At the r²SCAN level, YLuSiGeO7 [P1] shows a mean Si–neighbor distance (4 nearest neighbors) of 1.638 Å. At the GGA-PBEsol level, Ge4SnSiN8 [Pm] shows a mean Si–neighbor distance (4 nearest neighbors) of 1.780 Å and a mean Sn–neighbor distance (4 nearest neighbors) of 1.979 Å. At the GGA-PBE level, Si3GeN4O2 [P1] shows a mean Si–neighbor distance (4 nearest neighbors) of 1.719 Å. At the DFT-LDA level, Ge3Hf2SiN8 [C2] shows a mean Si–neighbor distance (4 nearest neighbors) of 1.745 Å and a mean Hf–neighbor distance (4 nearest neighbors) of 2.105 Å. According to GGA-PBE, Ge3Sn2SiN8 [C2] has a mean Si–neighbor distance (4 nearest neighbors) of 1.768 Å and a mean Sn–neighbor distance (4 nearest neighbors) of 2.056 Å. According to GGA-PBEsol, PbSi3Sn4 [Cm] has a mean Si–neighbor distance (4 nearest neighbors) of 2.637 Å and a mean Pb–neighbor distance (4 nearest neighbors) of 2.705 Å. At the GGA-PBEsol level, GeSnSiN4 [Pm] shows a mean Si–neighbor distance (4 nearest neighbors) of 1.766 Å and a mean Sn–neighbor distance (4 nearest neighbors) of 2.017 Å. According to GGA-PBEsol, Y2SiGeO7 [Cm] has a mean Si–neighbor distance (4 nearest neighbors) of 1.646 Å and a mean Ge–neighbor distance (4 nearest neighbors) of 1.749 Å. According to GGA-PBE, Si2GeO6 [C2] has a mean Si–neighbor distance (4 nearest neighbors) of 1.632 Å and a mean Ge–neighbor distance (4 nearest neighbors) of 1.755 Å. According to r²SCAN, SnSi5C6 [Cm] has a mean Si–neighbor distance (4 nearest neighbors) of 1.910 Å. According to DFT-LDA, Si9Ge3N16 [P1] has a mean Si–neighbor distance (4 nearest neighbors) of 1.730 Å. At the DFT-LDA level, Mg4SiGe3N8 [P1] shows a mean Si–neighbor distance (4 nearest neighbors) of 1.753 Å. At the GGA-PBE level, Sn2SiGe5 [Ima2] shows a mean Si–neighbor distance (4 nearest neighbors) of 2.516 Å. According to GGA-PBE, Mg2GeSiN4 [Pc] has a mean Si–neighbor distance (4 nearest neighbors) of 1.772 Å.